the exchange reaction TaBr5(g) + SiH2Cl2(g) → TaHBr4(g) + SiHBrCl2(g) was studied in ωB97M-V//ωB97X-D3(BJ), where its Eckart tunneling factor at the highest transition state (100 °C) equals 1, its Eckart tunneling factor at the highest transition state (200 °C) equals 1, its Eckart tunneling factor at the highest transition state (300 °C) equals 1 and its Eckart tunneling factor at the highest transition state (400 °C) equals 1.
Within rev-vdW-DF2, CHCHCHCCH(ads) → CHCHCH(ads) + CHC(ads) on RhSi(011) with Si termination, MnP structure type, axes b < a < c is found to have a C-C distance in the transition state (breaking bond) of 2.19 Å, a magnitude of the transition state's imaginary frequency (rigid slab) of 371 cm-1, a net Bader charge on the adsorbate in the transition state of -2.00 e and a zero-point correction to the forward barrier of -0.09 eV.
Within r2SCAN+rVV10, a wurtzite-phase GaN(0001) film with top and bottom RuAl(110) electrodes shorted together (8 cation monolayers, CsCl-structured RuAl epitaxially strained to the film, atomically sharp interfaces, single domain, layers counted from the interface P points away from) (remark: not checked against measurements; the electrode is strained by up to 7.6%) is found to have an out-of-plane polar cation-anion offset in cation plane 7 of 0.64 Å and an out-of-plane polar cation-anion offset in cation plane 8 of 0.70 Å.
Within DFT-HSE06, an oxygen interstitial in β-Si3N4 (charge -1, spin 1/2, about Cs symmetry, nucleus: Si with 4 N at 1.74 Å, 3.06 Å from the atom with the most spin) (remark: this charge is never the stable one; the isotropic part lacks core polarization) is found to have a principal ²⁹Si hyperfine value (smallest in size) of -0.34 MHz, a principal ²⁹Si hyperfine value (middle in size) of -0.39 MHz and a principal ²⁹Si hyperfine value (largest in size) of -1.95 MHz.
the surface dissociation step Ti(NH3)Br3* + * → Ti(NH3)Br2* + Br* on N/Ti-terminated TiN(100) was studied in harmonic transition-state theory on optB88-vdW//rev-vdW-DF2 (remark: the same calculation in rev-vdW-DF2 missed its lab check on barriers), where its log10 of the forward rate constant in s⁻¹ (200 °C) equals 5.1, its log10 of the forward rate constant in s⁻¹ (300 °C) equals 6.6, its log10 of the forward rate constant in s⁻¹ (400 °C) equals 7.6 and its log10 of the backward rate constant in s⁻¹ (300 °C, per site at unit coverages) equals 11.3.
ScI3 adsorbed on Sc/Si-terminated ScSi(010) (axes c < a < b) was studied in RPBE//rev-vdW-DF2 (remark: the same calculation in rev-vdW-DF2 missed its lab check on binding energies), where its harmonic free energy of adsorption at 10 Pa (200 °C) equals -1.48 eV, its harmonic free energy of adsorption at 10 Pa (300 °C) equals -1.20 eV and its harmonic free energy of adsorption at 10 Pa (400 °C) equals -0.92 eV.
An O atom (bonded to 2 In and 1 Ga; 3.69 Å from the defect) at an O vacancy holding one H (charge -1; as H on metal; the missing O was bonded to 2 In and 1 Ga; nearest metals Ga at 1.6 Å, In at 1.9 Å, In at 2.3 Å, In at 3.2 Å and Zn at 3.3 Å) in a-InGaZnO (In:Ga:Zn = 1:2:1) was studied in DFT-r2SCAN (remark: not checked against measurements; a learned potential made the glass; metals trap two of the electrons, and in HSE06 such forms are almost never as stable as charge +1; without the cell's charged background, about 0.2 eV higher per unit of positive charge; with the core hole its sign may differ), where its initial-state O 1s binding-energy shift (relative to its element's mean in the defect-free film) equals 0.31 eV and its initial-state O 1s binding-energy shift (relative to the same atom without the defect) equals -0.17 eV.
loss of Cl⁺ from gas-phase Si3Cl8⁺ leaving neutral SiCl3SiCl2SiCl2 (parent molecule: octachlorotrisilane) was studied in ωB97M-V//ωB97X-D3(BJ) (remark: not checked against measurements), where its dissociation energy at 0 K equals 8.22 eV.
Within optB88-vdW//rev-vdW-DF2, CCHCHCHC adsorbed on the Si-terminated (10-11) surface of hexagonal MoSi2 (remark: the same calculation in rev-vdW-DF2 missed its lab check) is found to have a formation energy (against CH4(g) and H2(g)) of 5.60 eV.
Within DFT-HSE06, scandium-doped wurtzite AlN (50% of cation sites) with dopants filling consecutive basal planes in turn (no external stress, supercell composition Al24Sc24N48) (remark: the same calculation in r2SCAN+rVV10 missed its lab check) is found to have an electromechanical coupling kt² of 11.5 %.
Si on Mo's site next to a vacancy of Mo in Mo (Im-3m) (in the lowest form on its migration path) was studied in DFT-PBEsol (remark: a rival form or path lies close; this method missed its lab check), where its lowest principal value of the elastic dipole (positive if it expands the crystal) equals -15.8 eV, its middle principal value of the elastic dipole (positive if it expands the crystal) equals -15.8 eV and its highest principal value of the elastic dipole (positive if it expands the crystal) equals -15.5 eV.
Within r2SCAN+rVV10, polar orthorhombic (Pca21) Hf0.5Zr0.5O2 with Ti on 6.25% of the cation sites ((001) film at -2% biaxial strain, one quasi-random Hf15Zr15Ti2O64 cell, single domain, axis 1 the long one and 3 along the polarization as counted from fluorite) (remark: not checked against measurements) is found to have an elastic constant C44 of 95 GPa, an elastic constant C55 of 104 GPa and an elastic constant C66 of 152 GPa.
An O atom (in ClMoO2; bonded to Mo, and to W of the surface) of the adsorbed product of the step MoO2Cl2 → MoO2Cl* + Cl* on bare W(110) (coverage 0.88 per nm²) was studied in r2SCAN ΔSCF on r2SCAN+rVV10 geometries (remark: not checked against measurements; the product may have lower forms), where its core-level O 1s binding-energy shift (relative to O bonded to Mo in gaseous MoO2Cl2, after adding the adsorbate-free surface's work function) equals -3.55 eV, its initial-state part of the O 1s shift (relative to O bonded to Mo in gaseous MoO2Cl2, after adding the adsorbate-free surface's work function) equals -0.56 eV and its final-state (screening) part of the O 1s shift (relative to O bonded to Mo in gaseous MoO2Cl2, after adding the adsorbate-free surface's work function) equals -2.99 eV.
Within HSE06 on r2SCAN+rVV10 geometries, the P42/nmc tetragonal modification of ZrO2 (epitaxially strained to the (001) plane of the polar phase at -2% biaxial strain, in its own lowest-energy orientation) (remark: not checked against measurements) is found to have a highest filled level relative to the polar Pca21 film's (aligned at the anions) of -0.16 eV and a lowest empty level relative to the polar Pca21 film's (aligned at the anions) of 0.02 eV.
Within DFT (LDA), tetragonal (P42/nmc) Hf0.5Zr0.5O2 co-doped with Ga on 6.25% and Sc on 6.25% of the cation sites, with compensating vacancies on 3.12% of the O sites (zero external stress, random alloy modelled by one Hf14Zr14Ga2Sc2O62 SQS) (remark: not checked against measurements) is found to have a mean optical permittivity of 5.28.
O_i in a-In-Zn-O (In:Zn = 2:1) (charge -2, as an oxide ion, with O bonded to In at 2.05 Å, In at 2.10 Å, In at 2.20 Å) was studied in DFT-r2SCAN (remark: a learned potential made the glass), where its highest harmonic wavenumber of the defect's atoms, with the host held equals 566 cm-1 and its Bader charge of that O equals -1.25 e.
An O atom (of a hydroxyl; neighbours Zn at 2.02 Å (which has 4 O), Ga at 2.14 Å (6 O), In at 2.28 Å (5 O); H at 0.972 Å; 0.97 Å from the defect) at interstitial H (charge +1; as a hydroxyl; nearest metals Zn at 2.4 Å, Zn at 2.5 Å, Ga at 2.6 Å, Zn at 2.7 Å and In at 2.7 Å) in a-InGaZnO (In:Ga:Zn = 1:3:2) (1 eV smearing, energy calibration from the experimental ZnO peak position) was studied in r2SCAN with a full core hole (remark: not checked against measurements; a learned potential made the glass), where its peak cross-section of the O K-edge absorption (1st of 3 peaks) equals 1.27 Mb, its peak cross-section of the O K-edge absorption (2nd of 3 peaks) equals 0.95 Mb and its peak cross-section of the O K-edge absorption (3rd of 3 peaks) equals 0.57 Mb.
Within rev-vdW-DF2, the reaction chain-C6* → 2 CCC* on Al/Sc-terminated Al3Sc(111) (chain-C6: a chain of bare carbon atoms) (remark: not checked against measurements) is found to have a reaction energy (each species adsorbed separately) of -0.13 eV.
One HF molecule in hydrogenated amorphous silicon carbonitride (SiCN:H) with 39% H (modelled as Si36N22C28H54) (at one cell's bottleneck, in a ring of 13 Si, 10 C and 3 N atoms, centred 2 Å from the nearest atom of the undisturbed glass, closest contact H to H 1.58 Å) was studied in r2SCAN+rVV10 (remark: not checked against measurements; the glass is a bond-switching model; for the intact gas, which may also react with the glass), where its barrier to permeation (highest point of the easiest path through the glass, relative to the free gas) equals 0.00 eV, its barrier to diffusion (highest point of the easiest path through the glass, relative to the lowest site) equals 0.79 eV and its zero-point correction to the barrier to permeation equals 0.05 eV.
near-interfacial V_O defect with one H atom added, a-Al2O3 on a-InGa3Zn2O8 (d_int = 0.4 Å (in a-Al2O3, from interface #2)) was studied in DFT-r2SCAN (remark: one site in one model; includes a wider rearrangement of the stack; a lower structure may be missing; the passivant doesn't stay bonded at the defect; not checked against measurements), where its passivation reaction energy (negative if exothermic) exchanging atoms with H2 molecules (Fermi level at mid-gap of amorphous InGa3Zn2O8) equals -1.19 eV.
Within r2SCAN+rVV10, rutile TiO2 with 2 Al for Ti and 1 O vacancy in 16 formula units (lowest arrangement found, (110) film strained 50% of the way to the lattice of IrO2, space group Cm, the ideal rutile cell's axes a ≤ b) (remark: not checked against measurements; the rutile cell can't hold a distortion that may lower it; for one orientation of the dopants; undoped rutile TiO2 comes out much too soft; includes local shifts around the defects) is found to have a mean polar displacement of Ti along a of 0.039 Å, a mean polar displacement of Ti along b of 0.039 Å and a mean polar displacement of Ti along c of 0.078 Å.
Within LAK on r2SCAN geometries, an O atom (bonded to 4 In; 2.83 Å from the defect) at an O vacancy holding two H (charge +2; as one H on metal and a hydroxyl; the missing O was bonded to 4 In; nearest metals In at 1.9 Å, In at 2.2 Å, In at 2.3 Å, In at 2.5 Å and In at 3.7 Å) in In2O3 (amorphous) (remark: such values missed their lab check; a learned potential made the glass; the sign means little, as η is near 1) is found to have a quadrupole coupling C_Q of ¹⁷O of 2.70 MHz.
the aqueous conversion of [SnCl(OH)(H2O)2] (seesaw, singlet) to [SnCl(OH)(H2O)] (trigonal pyramidal, singlet) (reaction balanced with liquid water) was studied in r2SCAN-D4/SMD//B3LYP-D4 with no outer waters (remark: not checked against measurements), where its standard Gibbs energy change at 25 °C equals -4.9 kJ/mol.
Within harmonic transition-state theory on r2SCAN+rVV10//rev-vdW-DF2, the reaction MoO(NH)(OH)* → MoO2(NH)* + H* on Mo/N-terminated β-Mo2N(001) (remark: the same calculation in rev-vdW-DF2 missed its lab check on barriers; the program warned about an electronic state) is found to have a log10 of the forward rate constant in s⁻¹ (200 °C) of 5.9, a log10 of the forward rate constant in s⁻¹ (300 °C) of 7.1, a log10 of the forward rate constant in s⁻¹ (400 °C) of 8.1 and a log10 of the backward rate constant in s⁻¹ (300 °C, per site at unit coverages) of 0.8.
a Si₂Ge≡Ge• centre near the SiO2/relaxed Si0.75Ge0.25(001) interface (0.9 Å into the Si0.75Ge0.25 from interface 1, total charge 0, reaction: Ge• + H2 → Ge-H + H) was studied in HISS (remark: one path at one site in one model; the released atom ends up bonded, not free; an end point may not be fully relaxed; the same calculation in HSE06 missed its lab check), where its forward barrier equals 1.35 eV, its reverse barrier equals 0.54 eV and its reaction energy (final less initial state) equals 0.81 eV.
Within RPBE on r2SCAN geometries, copper diffusion via vacancies in AlV2C (P6_3/mmc, hexagonal) (Al-site substitutional–vacancy pair, vacancy also on the Al site) (remark: the same calculation in r2SCAN missed its lab check) is found to have an activation energy of diffusion at a fixed vacancy concentration of 0.88 eV.
the reaction CH2CN(g) + e⁻ → CHCN⁺(g) + H(g) + 2e⁻ (parent molecule: cyanomethyl radical) was studied in r2SCAN-D4//ωB97X-D3(BJ) (remark: not checked against measurements), where its thermochemical threshold energy at 0 K equals 14.99 eV.
Within scalar-relativistic r2SCAN, a two-atom system of uncharged Ar and Sn in free space (most stable electronic state found within the spin-unrestricted approach) is found to have an expectation value of S² (0.6 Å apart) of 2.03, an expectation value of S² (0.7 Å apart) of 2.01, an expectation value of S² (0.8 Å apart) of 2.01, an expectation value of S² (0.9 Å apart) of 2.01, an expectation value of S² (1 Å apart) of 2.01 and an expectation value of S² (1.1 Å apart) of 2.01.
the gas-phase dissociative ionization e⁻ + TaOCl → TaCl⁺ + O + 2 e⁻ was studied in ωB97M-V//ωB97X-D3(BJ) (remark: not checked against measurements; a ground state's spin is unsure; spin-contaminated; lacks the spin-orbit correction), where its thermochemical threshold energy at 0 K equals 15.28 eV.
Within HSE06 on r2SCAN geometries, an In atom (bonded to 6 O; 3.39 Å from the defect) at interstitial H (charge -1; as a hydroxyl; nearest metals Zn at 2.3 Å, Zn at 2.5 Å, Zn at 2.6 Å, In at 2.7 Å and Ga at 3.3 Å) in amorphous InGaZnO4 (remark: such values missed their lab check, which had only other elements; a learned potential made the glass; it may ionize in a larger cell; metals trap two of the electrons, and in HSE06 such forms are almost never as stable as charge +1) is found to have a quadrupole coupling C_Q of ¹¹⁵In of -112 MHz.
an isolated pair of neutral Ge and Sb atoms (lowest electronic state found) was studied in scalar-relativistic r2SCAN, where its energy of the next electron configuration found above the lowest (0.3 Å apart) equals 0.93 eV, its energy of the next electron configuration found above the lowest (0.5 Å apart) equals 0.15 eV, its energy of the next electron configuration found above the lowest (0.6 Å apart) equals 0.12 eV, its energy of the next electron configuration found above the lowest (0.7 Å apart) equals 0.90 eV, its energy of the next electron configuration found above the lowest (2 Å apart) equals 0.82 eV and its energy of the next electron configuration found above the lowest (2.2 Å apart) equals 0.19 eV.
Within r2SCAN+rVV10, a periodic (111) heterostructure of alternating SrTiO3 and BaTiO3 perovskite layers (repeat unit of 1 + 3 cation layers, cell fully relaxed in R3m, pseudocubic a, b, c from shortest to longest) (remark: this method missed its lab check; the cell is polar, so this may be a frozen ferroelectric's response; omits the quantum motion that keeps real SrTiO3 non-polar) is found to have a soft-mode frequency along a of 166 cm-1, a soft-mode frequency along b of 166 cm-1, a soft-mode frequency along c of 166 cm-1, a soft-mode share of the ionic permittivity along a of 0.22, a soft-mode share of the ionic permittivity along b of 0.22 and a soft-mode share of the ionic permittivity along c of 0.30.